{"compound": "Ca5Ag4Zn", "space_group": "P4/mmm", "system": "(101) surface, 7.2 Å film", "method": "DFT-r2SCAN", "vacuum work function [eV]": 3.18}
{"compound": "YNi2Cu4", "space_group": "I4/mmm", "system": "(101) surface, 11.3 Å film", "method": "DFT-HSE06", "vacuum work function [eV]": 4.45}